First-principles data

compound; space group; theory; strongest infrared line [cm⁻¹]; strength of the strongest infrared line [km/mol per formula unit]; strength per volume of all the infrared lines [km/mol per Å³]; share of the strongest infrared line in the strength of all [%]; highest vibration at Γ, without the longitudinal shift [cm⁻¹]
Sn₂Sb₂Te₅; P3̄m1; r²SCAN+rVV10; 36; 8474; 36.21; 81; 162